Simulation summary

| Compound | System | Functional | Result |
|---|---|---|---|
| B3-type GaN with cation-site occupancies of 8.33% Ca and 4.17% Nb | no applied stress, one SQS realization with cell contents Ga₄₂Ca₄Nb₂N₄₈ | r2SCAN+rVV10 | effective coordination number of gallium 3.9; mean bond length around Ga 1.951 Å; effective coordination number of niobium 4.0; mean bond length around Nb 1.952 Å; effective coordination number of calcium 4.0; mean bond length around Ca 2.242 Å |
| polar o-ZrO₂ with 6.25% of the cations replaced by Ga and 1.56% of the O sites left vacant as compensation | in-plane lattice fixed to the polar phase's (001) plane at +2% biaxial strain, most stable orientation of this phase, one Zr₃₀Ga₂O₆₃ special quasirandom structure | r2SCAN+rVV10 | effective coordination number of gallium 4.8; mean bond length around Ga 1.962 Å; effective coordination number of zirconium 6.4; mean bond length around Zr 2.144 Å; effective coordination number of oxygen 3.2; mean bond length around O 2.132 Å |